Simulation summary

Task: estimate the BEEF-vdW result for the point defect V_{Cu}^0 (next to 4 Au and 8 Cu) in AuCu4 in No. 71 (in the copper-rich limit, using a cell of 35 atoms) (remark: doubtful: it includes the strain energy of another functional's geometry).
Answer: defect formation energy 0.44 eV

Q: What does HSE06 hybrid DFT give for the point defect V_{O}^0 (site 1 of 5) in CoBiAsO5 in No. 2 (32-atom supercell, elemental reference states) (remark: doubtful: it includes the strain energy of another functional's geometry)?
A: The defect formation energy is 2.58 eV.